First-principles data

At the PBEsol at r²SCAN's lattice level, the Ge_In–C_O complex in cubic In2O3 (charge +3, C1 symmetry, local vibrational mode: the 2nd highest of 4, mainly a stretch of O-C) (remark: its lab check passed, but had no case like this) shows a harmonic wavenumber ν̃ of 1310 cm⁻¹.
At the rev-vdW-DF2 level, the band of the twist of SiH2 bonded to two Ge (one mode per cell) at the reacting site before the step Cl* + H* → HCl(g) (with both atoms from the first of two neighbouring top atoms that aren't dimerised (SiH-Cl and SiH-H); each site atom also has an outer H) on otherwise H-covered Ge(001)-2×1, with its top layer of Si (slab model with a cell area of 2.6 nm²) shows a band position (harmonic approximation) of 566 cm⁻¹.
At the RPBE at r²SCAN's lattice level, the point defect O_N in wurtzite GaN (charge +1, C3v symmetry, local vibrational mode: the 2nd highest of 2, in a phonon gap) (remark: its lab check passed, but had no case like this) shows a harmonic wavenumber ν̃ of 425 cm⁻¹.
According to RPBE at r²SCAN's lattice, a vacancy of Al next to interstitial H in alpha-Al2O3 [R-3c] (charge -2, C1 symmetry, local vibrational mode: the 3rd highest of 3, a bend or wag of H across its bond to O) has a harmonic wavenumber ν̃ of 917 cm⁻¹.